Task: estimate the r2SCAN result for Ni$_5$RuSi$_6$ (space group Pmm2, No. 25).
Answer: atomic volume 11.6 Å^3/atom

Q: What does rev-vdW-DF2 give for V$_3$S$_2$Te$_4$ (space group P3m1, No. 156) (spins alternating (11-20) planes)?
A: The atomic volume is 22.3 Å^3/atom.

Task: estimate the r2SCAN result for Cu$_2$GdO$_4$ (space group I4$_1$/a, No. 88) (remark: doubtful: the cell's symmetry or starting geometry may have kept it from a lower structure).
Answer: formation energy per atom -1.86 eV per atom

Task: estimate the rev-vdW-DF2 result for NbMoSe4 (space group R3m).
Answer: computed energy band gap 0.00 eV

Q: What does WC give for AsSeF (space group P63mc)?
A: The stiffness matrix element C13 is 17.95 GPa, the stiffness matrix element C33 is 26.44 GPa, the stiffness matrix element C44 is 8.00 GPa and the Poisson's ratio (Voigt–Reuss–Hill average) is 0.278.

Task: estimate the rVV10 result for Sn$_2$Mg$_2$Se$_3$Te (space group Amm2, No. 38).
Answer: computed energy band gap 0.00 eV

Task: estimate the LDA result for fluorite calcium difluoride (+3% biaxial strain in the (110) plane, other dimensions held).
Answer: electron effective mass 0.54 m₀

Task: estimate the LDA result for Mg6MnAs2 (space group P-62m) (+0.75% uniaxial strain along [0001]).
Answer: average DOS within approximately ±0.2 eV of the Fermi level 0.655 states/eV per atom, spin polarisation of the electronic states near the Fermi level -47.59 % and largest single-site spin moment (m$_{max}$) 3.241 μ_B